r2SCAN-D4//ωB97X-D3(BJ) gives the product complex of the gas-phase abstraction Ru(CH2CHCHCH2)(PhEt) + OH → Ru(cyclo[C(CHCH3)CHCHCHCHCH])(CH2CHCHCH2) + H2O (doublet; PhEt: ethylbenzene) (remark: not checked against measurements) an enthalpy minus the summed enthalpies of the isolated reactants, all at 298 K of -148.1 kJ mol⁻¹. r2SCAN-D4//ωB97X-D3(BJ) predicts that the post-reactive complex for Pt(CH2CHCH2)2 + SiH4 → Pt(CH2CHCH2)(SiH3) + CH3CHCH2 (silylation, gas phase) (spin-zero state) (remark: not checked against measurements) has an enthalpy minus the summed enthalpies of the isolated reactants, all at 298 K of -113.2 kJ mol⁻¹. PW6B95-D3(BJ)//ωB97X-D3(BJ) predicts that the product complex of the gas-phase reaction Hf(N(CH3)2)3Cp + C6H5OH → Hf(OC6H5)(N(CH3)2)2Cp + HN(CH3)2 (singlet; second reactant: a molecular model of a phenolic hydroxyl; surface modeled: an oxidised carbon mask, or a resist) (remark: not checked against measurements) has an enthalpy minus the summed enthalpies of the isolated reactants, all at 298 K of -130.8 kJ mol⁻¹. ωB97M-V//ωB97X-D3(BJ) predicts that the product complex of the gas-phase abstraction RuCl2(CO)3 + SiH3 → RuCl(CO)3 + SiH3Cl (doublet) (remark: not checked against measurements) has an enthalpy minus the summed enthalpies of the isolated reactants, all at 298 K of -215.4 kJ mol⁻¹. ωB97M-V//ωB97X-D3(BJ) gives the gas-phase adduct of Co(CO)3 with CH3CH2I preceding oxidative addition to form Co(C2H5)I(CO)3 (S = 1/2) (remark: not checked against measurements) an enthalpy minus the summed enthalpies of the isolated reactants, all at 298 K of -51.2 kJ mol⁻¹. ωB97M-V//ωB97X-D3(BJ) gives an intermediate of the gas-phase reaction Hf(N(CH3)2)3Cp + SiH(NH2)3 → HfH(N(CH3)2)2Cp + Si(NH2)3(N(CH3)2) (singlet, with both the old and the new bonds; second reactant: a molecular model of a hydride on nitride; surface modeled: silicon nitride) (remark: not checked against measurements) an enthalpy minus the summed enthalpies of the isolated reactants, all at 298 K of -30.0 kJ mol⁻¹. r2SCAN-D4//ωB97X-D3(BJ) predicts that the post-reactive complex for RhCl(CO)2 + Si2H6 → RhH(CO)2 + SiH3SiH2Cl (ligand exchange, gas phase) (spin-zero state) (remark: not checked against measurements) has an enthalpy minus the summed enthalpies of the isolated reactants, all at 298 K of -148.0 kJ mol⁻¹. PW6B95-D3(BJ)//ωB97X-D3(BJ) predicts that the product complex of the gas-phase ligand exchange Ru(acac)2(CO)2 + SiH2Cl2 → Ru(acac)Cl(CO)2 + SiH2ClOC(CH3)(CHC(CH3)(O)) (singlet; acac: acetylacetonate) (remark: not checked against measurements) has an enthalpy minus the summed enthalpies of the isolated reactants, all at 298 K of -41.2 kJ mol⁻¹. PBE0-D3(BJ)//ωB97X-D3(BJ) (ωB97X-V for some structures) predicts that the reactant complex of the gas-phase oxidative addition CoCp(CO) + SiH2Cl2 → Co(SiH2Cl)CpCl(CO) (2S+1 = 3) (remark: not checked against measurements) has an enthalpy minus the summed enthalpies of the isolated reactants, all at 298 K of -14.6 kJ mol⁻¹. r2SCAN-D4//ωB97X-D3(BJ) predicts that the prereaction adduct in the vapor-phase silylation RuF5 + Si2H6 → Ru(SiH3)F4 + SiH3F (S = 3/2) (remark: not checked against measurements) has an enthalpy minus the summed enthalpies of the isolated reactants, all at 298 K of -85.5 kJ mol⁻¹. ωB97M-V//ωB97X-D3(BJ) predicts that the reactant complex of the gas-phase abstraction Ni(tmeda)Cl2 + H → Ni(CH3N(CH2)CH2CH2N(CH3)CH3)Cl2 + H2 (doublet; tmeda: tetramethylethylenediamine) (remark: not checked against measurements) has an enthalpy minus the summed enthalpies of the isolated reactants, all at 298 K of -101.7 kJ mol⁻¹. PBE0-D3(BJ)//ωB97X-D3(BJ) predicts that an intermediate of the gas-phase ligand exchange RhCl(CO)2 + AlH(CH3)2 → RhH(CO)2 + Al(CH3)2Cl (singlet, with both the old and the new bonds) (remark: not checked against measurements) has an enthalpy minus the summed enthalpies of the isolated reactants, all at 298 K of -245.7 kJ mol⁻¹. PW6B95-D3(BJ)//ωB97X-D3(BJ) gives the reactant complex of the gas-phase oxidative addition Ir(EtCp) + CH3CH2I → Ir(C2H5)(EtCp)I (triplet) (remark: not checked against measurements; strong spin-orbit coupling is left out) an enthalpy minus the summed enthalpies of the isolated reactants, all at 298 K of -144.1 kJ mol⁻¹. PW6B95-D3(BJ)//ωB97X-D3(BJ) gives the product complex of the gas-phase ligand exchange SiH3N(CH3)2 + Zn(C2H5)2 → SiH2(CH2CH3)(N(CH3)2) + ZnH(C2H5) (spin-zero state) (remark: not checked against measurements) an enthalpy minus the summed enthalpies of the isolated reactants, all at 298 K of -65.2 kJ mol⁻¹. PW6B95-D3(BJ)//ωB97X-D3(BJ) predicts that the reactant complex of the gas-phase ligand exchange Ir(acac)(CO)2 + AlI3 → IrI(CO)2 + Al(acac)I2 (singlet; acac: acetylacetonate) (remark: not checked against measurements) has an enthalpy minus the summed enthalpies of the isolated reactants, all at 298 K of -93.9 kJ mol⁻¹. ωB97M-V//ωB97X-D3(BJ) predicts that the post-reaction complex in the gas-phase reaction of MoOF4 with Si(NH2)4 to give MoO(NH2)F3 and SiF(NH2)3 (singlet; second reactant: a molecular model of an amino group; surface modeled: silicon nitride) (remark: not checked against measurements) has an enthalpy minus the summed enthalpies of the isolated reactants, all at 298 K of -137.8 kJ mol⁻¹. ωB97M-V//ωB97X-D3(BJ) predicts that the reactant complex of the gas-phase reaction Si(CH3)2(N(CH3)2)2 + Si(OH)(CH3)(OSiH3)2 → Si(CH3)(OSiH3)2(OSi(CH3)2(N(CH3)2)) + HN(CH3)2 (singlet; second reactant: a molecular model of a silanol beside a methyl; surface modeled: a low-k organosilicate) (remark: not checked against measurements) has an enthalpy minus the summed enthalpies of the isolated reactants, all at 298 K of -48.2 kJ mol⁻¹. PW6B95-D3(BJ)//ωB97X-D3(BJ) gives the initial complex formed between AlF3 and N2H4 in the gas phase before protolytic cleavage to Al(NH2NH)F2 and HF (spin-zero state) (remark: not checked against measurements) an enthalpy minus the summed enthalpies of the isolated reactants, all at 298 K of -168.4 kJ mol⁻¹. PW6B95-D3(BJ)//ωB97X-D3(BJ) predicts that an intermediate of the gas-phase reaction Mo(MeCp)(CO)2(NO) + Si(NH2)4 → Mo(NH2)(CO)2(NO) + Si(NH2)3(cyclo[C(CH3)CHCHCHCH]) (singlet, with both the old and the new bonds; second reactant: a molecular model of an amino group; surface modeled: silicon nitride) (remark: not checked against measurements) has an enthalpy minus the summed enthalpies of the isolated reactants, all at 298 K of 126.2 kJ mol⁻¹. r2SCAN-D4//ωB97X-D3(BJ) gives the reactant complex of the gas-phase reaction Si(CH3)3(N(CH3)2) + Si(O)(OSiH3)2 → Si(CH3)3(OSi(OSiH3)2(N(CH3)2)) (singlet; second reactant: a molecular model of a silanone, which is an Si=O; surface modeled: silica) (remark: not checked against measurements) an enthalpy minus the summed enthalpies of the isolated reactants, all at 298 K of -173.9 kJ mol⁻¹. r2SCAN-D4//ωB97X-D3(BJ) predicts that the reactant complex of the gas-phase oxidative addition CuCl + HCl → CuHCl2 (singlet) (remark: not checked against measurements) has an enthalpy minus the summed enthalpies of the isolated reactants, all at 298 K of -98.9 kJ mol⁻¹. ωB97M-V//ωB97X-D3(BJ) predicts that an intermediate in the gas-phase ligand-exchange reaction MoO2F2 + AlCl3 → MoO2ClF + AlCl2F (singlet, both breaking and forming bonds present) (remark: not checked against measurements) has an enthalpy minus the summed enthalpies of the isolated reactants, all at 298 K of -101.7 kJ mol⁻¹. ωB97M-V//ωB97X-D3(BJ) gives an intermediate in the gas-phase ligand-exchange reaction ScBr3 + AlH(CH3)2 → ScHBr2 + Al(CH3)2Br (singlet, both breaking and forming bonds present) (remark: not checked against measurements) an enthalpy minus the summed enthalpies of the isolated reactants, all at 298 K of -151.8 kJ mol⁻¹. PBE0-D3(BJ)//ωB97X-D3(BJ) gives the reactant complex (RC) for the ligand-exchange reaction MoO2F2 + Zn(C2H5)2 → MoO2(C2H5)F + Zn(C2H5)F in the gas phase (spin-zero state) (remark: not checked against measurements) an enthalpy minus the summed enthalpies of the isolated reactants, all at 298 K of -14.5 kJ mol⁻¹.